Calculated properties

According to r2SCAN+rVV10, the reaction Hf(NMe2)3* + F* + Ga(NMe2)3(g) → Hf(NMe2)4* + GaF(NMe2)2(g) at a top Hf atom (originally bonded to 6 F) on glassy HfOF2 (1.39 nm² surface cell) (remark: not checked against measurements; one site of one small amorphous model) has a ΔE_rxn for the ligand-uptake step of 0.86 eV.

According to PBEsol on HSE06 geometries, Ca on Ga's site next to Sc on Ga's site in wurtzite GaN (P63mc) (charge +1, spin 1, about Cs symmetry, nucleus: Ga with 4 N at 1.93 to 1.96 Å, 1.96 Å from the atom with the most spin, mean of 2 alike) (remark: the isotropic part lacks core polarization) has a ⁶⁹Ga isotropic hyperfine coupling of -28.6 MHz and an anisotropic part (A∥ − a_iso)/2 of the ⁶⁹Ga hyperfine interaction of 1.12 MHz.

At the r2SCAN+rVV10 level, rock salt Al0.75Sc0.25N with As on 8.33% of the anion sites (σ = 0, single SQS configuration, Al36Sc12N44As4) shows an Al effective coordination number of 4.8, an average first-shell bond length of Al of 2.017 Å, a Sc effective coordination number of 5.3, an average first-shell bond length of Sc of 2.200 Å, a N effective coordination number of 5.0 and an average first-shell bond length of N of 2.047 Å.

According to DFT (r2SCAN), an In atom (neighbours O at 2.07, 2.08, 2.08, 2.10 and 2.63 Å; nearest metal Ga at 2.97 Å; 2.81 Å from the defect) at interstitial H (charge +1; as a hydroxyl; nearest metals Ga at 2.3 Å, Ga at 2.4 Å, In at 2.8 Å, Ga at 2.9 Å and In at 3.0 Å) in amorphous 1:2:1 indium-gallium-zinc oxide (remark: such values missed their lab check, which had only other elements; a learned potential made the glass; includes a lasting rearrangement of the glass) has a ¹¹⁵In nuclear quadrupole coupling constant (C_Q) of -235 MHz and an EFG tensor asymmetry of 0.33.

According to PBE0-D3(BJ)/SMD//B3LYP-D4, the aqueous cleavage of the Ti-O bond of Ti(OH)2F-OTi(OH)3 (a cluster model of TiO2) by H2O2 (keeping its O-O bond) (3 further explicit waters, etchant at 1 mol/L, an alternative to the lowest path found, a path on which the metal first binds the new group) (remark: this method missed its lab check; the metal has fewer neighbors than in many solids, so may react far more easily than its film; the metal may hold too few waters; ωB97M-V's barriers on metals are below measured ones; forms with a further bridge, which can be much lower, were left out) has an overall free-energy barrier ΔG‡ (25 °C, largest climb from the reactants or any earlier minimum) of 52.6 kJ mol⁻¹.

At the HSE06 + a hydrogenic model with r2SCAN's band mass level, the magnesium interstitial in rock-salt lead selenide (remark: a lower state may be missing; spin-orbit coupling matters here, and is left out; this method missed its lab check) shows a trap level Et − Ev (2+/+) of 0.72 eV, a trap depth Ec − Et (2+/+) of 0.00 eV, a trap level Et − Ev (+/0) of 0.72 eV and a trap depth Ec − Et (+/0) of 0.00 eV.

At the optB88-vdW//rev-vdW-DF2 level, the reaction Ti(Cp)* → Ti* + (Cp)* on Si/Ti-terminated Ti5Si3(0001) (remark: this method puts whole depositions too far uphill; the program warned about an electronic state) shows a reaction energy relative to isolated adsorbed species, without coadsorbate interactions of 0.61 eV.

At the r2SCAN+rVV10 level, polar orthorhombic (Pca21) ZrO2 with Lu on 6.25% of the cation sites and compensating vacancies on 1.56% of the O sites (biaxially strained (0%) (001) film, single Zr30Lu2O63 SQS, coherent polarization reversal by exchange of the polar and nonpolar spacer layers) shows a mean anion displacement relative to the cations of 0.533 Å and an effective charge per anion over the polarization reversal path of -1.97 e.

At the RPBE level, Si-site Sb at the commensurate tetragonal MoSi2(110)/TiN(111) heterointerface, Ti-terminated on the TiN side (solute coverage 1 atom per 0.71 nm², 4:9 coincidence cell, 0.1° rotation, TiN strained 0.9% and 0.6%) (remark: not checked against measurements; an idealized interface, with no sites tried inside the TiN) shows an E_seg,min (from a substitutional site in bulk MoSi2, negative if bound) of -0.48 eV.

According to r2SCAN with semicore states, an In atom (bonded to 6 O at 2.07 to 2.44 Å) in amorphous indium-zinc oxide (2:1 In:Zn) (undefected host, quenched structure no. 3) (remark: such values missed their lab check, which had only other elements; a learned potential made the glass) has a ¹¹⁵In nuclear quadrupole coupling constant (C_Q) of -189 MHz.

At the r2SCAN+rVV10 level, AlN with dual cation substitution by B (8.33%) and Gd (8.33%) in the layered-hexagonal (h-BN-type) phase, layers held planar (σ = 0, single SQS configuration, Al40B4Gd4N48) (remark: not checked against measurements) shows a ΔE vs. wurtzite (B4) of 284.8 meV per formula unit.

According to PBEsol ΔSCF on r2SCAN+rVV10 geometries, a C atom (in CH3; bonded to 3 H, and to Pd of the surface; one of 2 alike) of reacted InMe3 (split into CH3In (on Pd) and 2 × CH3 (on Pd)) on bare (111)-oriented palladium surface (adsorbed at a surface density of 0.95 × 10¹⁴ per cm²) (remark: its lab check passed, but had no case like this; other products may be lower) has a C 1s binding energy (referenced to the Fermi level, calibrated to one measured line) of 282.96 eV.

At the r2SCAN on r2SCAN+rVV10 geometries level, a surface Ge atom (bonded to 3 Ge, and to O of the adsorbate; 3.3 Å below the adsorbate-free surface's top heavy atom) beside reacted O3 (split into 2 × O (on Si) and O (on Ge and Si)) on Si0.5Ge0.5(100)-(2×1):Cl with one Cl per dimer atom (adsorbed at a surface density of 0.82 × 10¹⁴ per cm²) (remark: one random arrangement of the alloy; other products may be lower) shows a Q_Bader of Ge (ground state) of 0.62 e and a final-state Bader charge of Ge, including the core-hole charge of 0.41 e.

According to HSE06-D3(BJ)//r2SCAN+rVV10, the reaction Ni* + 2 Cl* + C2H6(g) → NiCl(C2H5)(g) + HCl(g) at the added Ni atom (originally bonded to 4 Cl) on NiCl2(10-14) with a single NiCl2 unit added (1.44 nm² surface cell) (remark: r2SCAN+rVV10 missed its lab check on which materials etch; another spin state is close in energy) has an overall reaction energy, normalized per atom removed of 3.37 eV.

According to DD-PBE0 on HSE06 geometries, Y on Hf's site next to interstitial Li in monoclinic HfO2 (P21/c) (charge +1, spin 1/2, about C1 symmetry, nucleus: Y with 7 O at 2.16 to 2.35 Å, part of the defect, 2.28 Å from the atom with the most spin) (remark: a lower, rearranged state exists) has a net unpaired spin inside the atomic Voronoi polyhedron of -0.004 electrons.

At the HSE06-D3(BJ)//r2SCAN+rVV10 level, the reaction O-H* + GeCl4 + NH3 → O-GeCl3* + NH3·HCl (first ligand exchange) on α-cristobalite SiO2(101) with 4.9 single silanols per nm² (1.63 nm² cell) shows a computed band gap of the thin slab before the reaction step (surface states included) of 7.75 eV, a highest occupied level of the slab relative to the vacuum level before the reaction of -9.19 eV and an E_LUMO of the slab vs. vacuum (before the step) of -1.44 eV.

At the harmonic transition-state theory on RPBE//rev-vdW-DF2 level, the reaction ZrCp2Cl* + Al(CH3)3Cl* → Zr(CH3)Cp2Cl* + Al(CH3)2Cl* on Al-terminated D023-ZrAl3(110) (remark: only an estimate, as no saddle converged) shows a log10 of the site-normalized backward rate constant in s⁻¹ at unit coverages, 300 °C of 3.2.

At the DFT (r2SCAN) level, argon interstitial migration in hafnium nitride (HfN) (Fm-3m, #225) (at the highest saddle point of the 3D migration path, Ar with 4 N and 6 Hf neighbors and host N off-site, while at the energy minimum Ar displaces one N and sits on its site) (remark: rough, from a coarse k-mesh) shows a defect relaxation volume of 23.6 Å³.

At the RPBE//r2SCAN+rVV10 level, the reaction RuCp2 → Ru(C5H5)* + C5H5* (dissociative adsorption) on bare Mo(110) facet (1.12 nm² surface cell) (remark: r2SCAN+rVV10 missed its lab check on barriers; a higher saddle may lie on the way; a lower path may exist; the saddle covers only a later part of the step) shows a transition-state energy relative to the separated reactants of -0.06 eV.

According to rev-vdW-DF2, the reaction SiH3CH3* → CH3* + SiH3* on Si-terminated tetragonal WSi2(112) precovered with 14.5 Si per nm² (1.24 nm² cell) (remark: not checked against measurements; the surface itself rearranges; the layer rearranges into a lower form than its reference; an adsorbed state may be short-lived; the search may have missed a lower arrangement of the layer) has a reaction energy relative to isolated adsorbed species, without coadsorbate interactions of -1.42 eV.

At the G0W0@ωB97X-D3(BJ)//ωB97X-D3(BJ) level, gaseous RuI2(CO)4 (name: tetracarbonyldiiodoruthenium) (remark: not checked against measurements) shows a binding energy of occupied level 13 counted down from the HOMO, degenerate levels counted once of 20.1 eV, a binding energy of occupied level 14 counted down from the HOMO, degenerate levels counted once of 20.1 eV, a binding energy of occupied level 15 counted down from the HOMO, degenerate levels counted once of 20.1 eV, a binding energy of occupied level 16 counted down from the HOMO, degenerate levels counted once of 20.7 eV and a binding energy of occupied level 17 counted down from the HOMO, degenerate levels counted once of 36.2 eV.

At the DFT (LDA) level, 16-formula-unit rock-salt MgO supercell with 2 Al_Mg and 2 N_O (lowest arrangement found, stress-free, space group Fmmm, pseudocubic axes a ≤ b ≤ c) (remark: not checked against measurements) shows a lattice constant a of 4.152 Å, a b lattice parameter of 4.152 Å, a cell parameter along the c axis of 4.152 Å, a unit-cell volume per formula unit (V/Z) of 17.89 Å³ and a max(abs(α − 90°), abs(β − 90°), abs(γ − 90°)) of 0.2 deg.

At the ωB97X-D3(BJ) level, the reactant complex of the gas-phase reaction MoO2(acac)2 + cyclo[NHSiH2NHSiH2] → MoO2(cyclo[NSiH2NHSiH2])(acac) + Hacac (singlet; second reactant: a molecular model of a silazane ring of two Si; surface modeled: silicon nitride; Hacac: acetylacetone (enol), acac: acetylacetonate) shows a net Hirshfeld charge on the first reactant moiety of 0.09 e.

At the transition-state theory on HSE06-D3(BJ)//r2SCAN+rVV10 level, the reaction NH2* + H2O → OH* + NH3 (surface group's replacement) on amorphous Si2N2O with 1.7 NH2, 3.4 OH and 3.4 NH per nm² (1.18 nm² supercell) (remark: not checked against measurements; its edge-sharing tetrahedra may be unusually reactive; one patch of a glass that a learned potential made) shows a log10 of the gas-surface reaction rate per available site (s⁻¹) at a reactant partial pressure of 1 Torr and 100 °C of -4.6, a log10 of the gas-surface reaction rate per available site (s⁻¹) at a reactant partial pressure of 1 Torr and 200 °C of -3.3, a log10 of the gas-surface reaction rate per available site (s⁻¹) at a reactant partial pressure of 1 Torr and 300 °C of -2.5, a log10 of the gas-surface reaction rate per available site (s⁻¹) at a reactant partial pressure of 1 Torr and 400 °C of -1.9, a log10 of the first-order rate constant in s⁻¹ for barrier crossing from the adsorbed state at 100 °C of -3.9 and a log10 of the first-order rate constant in s⁻¹ for barrier crossing from the adsorbed state at 200 °C of -0.4.

According to ωB97X-D3(BJ), gaseous La(iPr-fmd)3⁺ (doublet, cation of: tris(N,N'-diisopropylformamidinato)lanthanum) has a ZPVE of 17.696 eV.

At the DFT (r2SCAN) level, an In atom (with a share of the trapped electrons; neighbours O at 2.11, 2.16, 2.31 and 2.48 Å; nearest metal Ga at 2.65 Å; 1.61 Å from the defect) at an O vacancy holding one H (charge -1; as H on metal; the missing O was bonded to 2 In and 1 Ga; nearest metals In at 1.6 Å, Ga at 1.8 Å, In at 2.2 Å, In at 3.5 Å and In at 3.5 Å) in amorphous indium-gallium oxide (2:1 In:Ga) (remark: not checked against measurements; a learned potential made the glass; it may ionize in a larger cell; metals trap two of the electrons, and in HSE06 such forms are almost never as stable as charge +1; without the cell's charged background, about 0.2 eV higher per unit of positive charge; with the core hole its sign may differ) shows an In 1s BE shift (initial state only) vs. mean In BE of the defect-free film of 0.16 eV and an In 1s binding energy shift without final-state effects, relative to the same atom in the absence of the defect of 0.08 eV.

According to optB86b-vdW on r2SCAN geometries, an osmium substitutional on niobium in niobium trialuminide (NbAl3) (I4/mmm, #139) (remark: not checked against measurements) has an Os impurity formation energy, referenced to bulk Os and bulk Nb of 1.34 eV.

According to DFT (r2SCAN), trimolybdenum silicide (Mo3Si) (Pm-3n, #223) (Cr3Si-type, (001)[110] shear, other stress components relaxed) has an energy increase ΔE relative to the unsheared crystal at 21% shear strain of 220.8 meV atom⁻¹, an energy increase ΔE relative to the unsheared crystal at 24.5% shear strain of 289.5 meV atom⁻¹, an energy increase ΔE relative to the unsheared crystal at 28% shear strain of 361.0 meV atom⁻¹, an energy increase ΔE relative to the unsheared crystal at 31.5% shear strain of 432.3 meV atom⁻¹ and an energy increase ΔE relative to the unsheared crystal at 35% shear strain of 501.1 meV atom⁻¹.

According to optB88-vdW on rev-vdW-DF2 geometries, an ordered monolayer of the phosphonic acid C6H2F5O3P (R-PO(OH)2 → RPO3H* + H*, R = pentafluorophenyl, H* on a surface anion) on bare α-Al2O3(0001) slab (1-molecule cell, 2.56 molecules/nm²) (remark: not checked against measurements; protons moved, so the layer isn't quite the equation's product; includes a rearrangement of the surface) has an energy of reaction per attached molecule starting from the unfunctionalised substrate and the gas (negative if downhill) of -4.96 eV.

At the r2SCAN + T-matrix and Boltzmann transport level, a gold substitutional on indium in indium gallium zinc oxide (ZnInGaO4) (R3m, #160) (ordered model, q = 0, defect density 1e20 cm⁻³, orientational average) (remark: this method missed its lab check; the real, disordered material conducts heat much less well) shows a lattice thermal conductivity at 300 K with defect scattering from the mass difference only of 21.6 W m⁻¹ K⁻¹ and a phonon thermal conductivity at 300 K with defect-induced force-constant changes but no mass difference of 21.7 W m⁻¹ K⁻¹.

According to HISS, the complex formed by substitutional gold and the chromium interstitial in silicon-I (M_tot = 3 μ_B at q = 0, M_tot = 4 μ_B at q = -1) has a mass-weighted atomic displacement between the relaxed 0 and -1 charge states of 1.84 amu^½ Å and a largest atom displacement on changing charge state, 0/-1 of 0.09 Å.

According to binary-encounter-Bethe (BEB) theory on G0W0 levels//ωB97X-D3(BJ), gaseous LuOCl (name: chlorooxolutetium) (remark: not checked against measurements) has an electron-impact total ionization cross section (TICS) at 70 eV of 10.4 Å², an electron-impact total ionization cross section (TICS) at 100 eV of 10.3 Å², an electron-impact total ionization cross section (TICS) at 200 eV of 8.73 Å², an electron-impact total ionization cross section (TICS) at 500 eV of 5.72 Å² and an electron-impact total ionization cross section (TICS) at 1000 eV of 3.78 Å².